Simulation summary

r2SCAN+SOC run on Nb3Mo3PtAl (space group R3) (remark: doubtful: the average over energy may be far from the value at the Fermi level itself, and can even change the other way) finished: density of states within about 0.2 eV of the Fermi energy = 1.118 states/eV per atom
evGW0@r2SCAN run on Hf2CN4 (space group P-3m1) finished: calculated bandgap = 3.7 eV